O atom transfer from adsorbed MoOCl₂ to the Si-terminated (112) surface of tetragonal MoSi₂, leaving MoCl₂* by rev-vdW-DF2 → Mo-O separation at the saddle point for the dissociating bond 2.26 Å, ν‡ (magnitude of the imaginary frequency, fixed slab) 97 cm⁻¹, net charge on the adsorbate at the saddle point (Bader partitioning) -2.15 e, ZPE correction to the forward barrier -0.02 eV
bond scission of adsorbed MoOCl that gives MoCl* and O* on molybdenum (111) by rev-vdW-DF2 → Mo-O separation at the saddle point for the dissociating bond 2.95 Å, ν‡ (magnitude of the imaginary frequency, fixed slab) 102 cm⁻¹, net charge on the adsorbate at the saddle point (Bader partitioning) -1.41 e, ZPE correction to the forward barrier -0.03 eV